Simulation summary

| Compound | Symmetry | System | Theory | Remark | Result |
|---|---|---|---|---|---|
| MgO | Fm-3m | Pt migration by the interstitial mechanism, path: the lowest for long-range travel, charge +2 | r2SCAN meta-GGA | not checked against measurements | lowest principal component of the activation elastic dipole tensor, transition state minus the orientation average of the ground state (positive if the crystal expands) -10.1 eV; intermediate principal component of the activation elastic dipole, saddle point minus orientation-averaged ground state (positive if it expands the crystal) 2.5 eV; max. principal value of the migration dipole tensor, transition state minus orientational average of the ground state (> 0 for expansion) 4.8 eV |
| amorphous InGaZnO4 | - | O atom (neighbours Ga at 1.84 Å (which has 4 O), In at 2.23 Å (4 O), Zn at 2.35 Å (5 O), In at 2.40 Å (6 O); 5.22 Å from the defect) at an O vacancy holding one H (charge 0; as H on metal; the missing O was bonded to 3 In; nearest metals In at 2.0 Å, In at 2.2 Å, In at 2.3 Å, Zn at 3.1 Å and In at 3.1 Å) | HSE06 on r²SCAN geometries | not checked against measurements; a learned potential made the glass; the structure isn't a minimum in HSE06; it may ionize in a larger cell; this form is never the stable one in HSE06 | ¹⁷O Fermi contact term -40.4 MHz; smallest-magnitude principal component of the oxygen-17 hyperfine interaction -32.8 MHz; oxygen-17 principal hyperfine parameter A of intermediate magnitude -33.1 MHz; largest-magnitude principal component of the oxygen-17 hyperfine interaction -55.2 MHz |